Computed values

With r2SCAN, we obtain for rhombohedral Y2AsO [R-3m, no. 166] a width of the clear window above the lowest plasmon of 0.03 eV, a width of the hyperbolic range of photon energy of 0.00 eV, a chroma C* of 4, a lightness L* of 60.9, a redness a* of 4 and a yellowness b* of 0.0.

With r2SCAN, we obtain for rhombohedral Sc8C3OS4 [R-3m, no. 166] a width of the clear window above the lowest plasmon of 0.26 eV, a width of the hyperbolic range of photon energy of 0.00 eV, a chroma C* of 5, a lightness L* of 64, a redness a* of -5 and a yellowness b* of 0.0.

With r2SCAN+rVV10, we obtain for tetragonal La2SnO2 [I4/mmm, no. 139] a width of the clear window above the lowest plasmon of 0.68 eV, a width of the hyperbolic range of photon energy of 1.66 eV, a chroma C* of 36, a lightness L* of 46, a redness a* of 29 and a yellowness b* of -21.

With r2SCAN+rVV10, we obtain for monoclinic K2Cr3Te6 [C2/m, no. 12] a width of the clear window above the lowest plasmon of 0.00 eV, a width of the hyperbolic range of photon energy of 0.27 eV, a chroma C* of 2, a lightness L* of 62, a redness a* of -1 and a yellowness b* of 2.